At the r²SCAN level, a 2D form of Hf2ZrS2Se4 (uniaxially strained in-plane by +2.25%, normal to a shortest lattice vector, remaining dimensions unchanged) (remark: doubtful) shows an ionization potential of 6.14 eV.
At the HSE06 level, a 2D form of MoS2 shows an ionization potential of 6.34 eV.
According to PBE, a 2D form of VSeTe (uniaxial Δa/a0 = +1%, with a the shortest lattice vector) has an ionization potential of 5.25 eV.
According to HSE06, a 2D form of SnO has an ionization potential of 5.97 eV.
At the PW91 level, a sheet of InS (on the lattice of InSe) shows an ionization potential of 6.18 eV.
At the HSE06 level, a sheet of SnS2 shows an ionization potential of 7.42 eV.
According to HSE06, a 2D form of Sc2BiSbSe4Te2 (in-plane εxx = εyy = -2%) (remark: doubtful) has an ionization potential of 4.65 eV.
According to PBE, a 2D form of Bi2GaSbTe6 (keeping the Bi2InSbTe6 lattice) has an ionization potential of 5.03 eV.